A vacancy of Cd next to interstitial H in zinc-blende CdTe [F-43m] (charge +1, atom: Te with 3 Cd at 2.77 to 2.80 Å, 2.6 Å from the defect) was studied in r2SCAN ΔSCF (remark: such values missed their lab check, which had only other elements), where its core-level Te 3d binding-energy shift (relative to the perfect crystal) equals -0.24 eV, its initial-state part of the Te 3d shift (relative to the perfect crystal) equals -0.26 eV and its final-state (screening) part of the Te 3d shift (relative to the perfect crystal) equals 0.02 eV.